[HSE06] CsDySe3Zn [Cmcm, no. 63], (011) slab, Zn-terminated, with Se, Se, Se and Cs beneath, from the bulk band edges (remark: 4f levels left out): electron affinity = 2.62 eV
[HSE06] FNaO4SZn [C2/c, no. 15], (100) slab, O-terminated, with O and NaZnSF beneath, from the bulk band edges: electron affinity = 2.00 eV
[HSE06] C14H28Cu2O20 [P-1, no. 2], (011) slab, terminated by H (out of H3O2), with half a layer of O, 2 H (out of H4O), H, H2O (out of H4O), half a layer of O, CuO, O, H, H2O2 (out of H3O2) and H beneath, from the bulk band edges: electron affinity = 3.09 eV
[r²SCAN+rVV10] Cl3MgRb [P6_3/mmc, no. 194], (10-12) slab, terminated by half a layer of Cl, with Mg beneath, from the bulk band edges: electron affinity = 1.95 eV
[HSE06] As2Ba2O2Zn3 [I4/mmm, no. 139], (103) slab, ZnO-terminated, with BaZn beneath, from the bulk band edges: electron affinity = 2.78 eV
[r²SCAN] Al2GeS [I-42d, no. 122], (110) slab, Al2GeS-terminated, with Al2GeS beneath, from the bulk band edges: electron affinity = 3.85 eV
[HSE06] S4SeZn5 [I-4m2, no. 119], (1110) slab, S4SeZn5-terminated, with S4SeZn5 beneath, from the bulk band edges: electron affinity = 3.53 eV
[r²SCAN+rVV10] lecontite (NH4NaSO4·2H2O), (001) slab, Na-terminated, with O beneath, from the bulk band edges: electron affinity = 0.98 eV
[r²SCAN] Ag3F8Fe [P1, no. 1], (100) slab, Ag-terminated, with F beneath, from the bulk band edges: electron affinity = 6.91 eV
[r²SCAN+U] Y2MgMnO6 [C2/m], (31-1) surface, ending in 2 O over O, from the bulk band edges: electron affinity = 3.69 eV
[HSE06] GaNO2Zn2 [Cmc2_1, no. 36], (010) slab, GaNO2Zn2-terminated, with GaNO2Zn2 beneath, from the bulk band edges: electron affinity = 4.12 eV
[r²SCAN] Ba2InO6Ru [Fm-3m, no. 225], (100) slab, O-terminated, with 2 Ba beneath, from the bulk band edges: electron affinity = 2.05 eV